DFT results

Rb2MgH4 (I4/mmm) / r²SCAN-L / volume per atom: 16.9 A^3/atom
Pt3S2Se4 (P3m1) / rVV10 / G_VRH: 32.23 GPa / E_VRH: 80.47 GPa / elastic tensor component C11: 167.8 GPa / elastic tensor component C12: 54.66 GPa / elastic tensor component C13: 33.46 GPa / elastic tensor component C33: 38.35 GPa
ZnCa2O3 (Immm) / MACE-MPA-0 (machine-learned potential) / K0: 117 GPa
BiAu2In (Pm), at 2 GPa / r2SCAN meta-GGA / volume per atom: 22.5 A^3/atom
ZnCu2Au (Pmmm) / r2SCAN meta-GGA / unit cell dimension a: 2.801 angstrom / unit cell dimension b: 3.477 angstrom / c-axis length: 5.562 angstrom / density: 11.94 g cm⁻³ / avg. NN distance rNN: 2.591 angstrom
GeSi4C5 (I-4), on the lattice of SnSi4C5 / HSE06 hybrid DFT / calculated lowest direct band-gap energy E_dir: 2.980 eV
Al3PSb2 (I-4m2), +0.5% (110) biaxial strain / LMBJ / calculated band gap: 1.40 eV
CSi5 (I-4m2) / r2SCAN meta-GGA / D(E) averaged from about 0.2 eV below to about 0.2 eV above EF: 0.032 states/eV per atom